* Be3ZnO4 [I-42m]: PBE elastic constant C33 255.6 GPa, elastic constant C44 143.5 GPa, νH 0.258, longitudinal acoustic velocity (polycrystalline average) 9.053 km s⁻¹, polycrystalline shear wave velocity 5.170 km s⁻¹, Debye temperature (elastic) 850.2 K
* BaPb2S3 [P-3m1]: PBEsol crystallographic density Dx 6.461 g/cm3, mean nearest-neighbour (NN) spacing 3.009 angstrom, unit-cell edge length a 4.288 angstrom, cell length c 10.46 angstrom, average nearest-neighbor distance at the 6-coordinate Pb site 2.992 angstrom
* Cd3Zn3S5Se [P3m1]: PET-OMat-S (machine-learned potential) E_f -0.69 eV atom⁻¹
* ZrTiSe4 [I-4m2], uniaxial strain ∥ [100]: +1.5%: PBEsol (remark: doubtful) mean density of states in a window of roughly ±0.2 eV centred on EF 0.239 states/eV per atom